{"formula": "gaseous IF4⁺", "case": "singlet, cation of: iodine tetrafluoride", "xc": "ωB97X-D3(BJ)", "shortest distance from the central iodine atom to a ligand fluorine atom [Å]": 1.794, "maximum centre-to-ligand I–F distance [Å]": 1.838, "smallest angle subtended at iodine by two bonded fluorine atoms [deg]": 85, "largest F–I–F bond angle [deg]": 163}